With HSEsol, we obtain for Rb2P2S6 (Immm) a volume of 27 Å³/atom.
With r2SCAN, we obtain for CuGaF6 (R-3) a net magnetic moment of 0.0 μB/atom.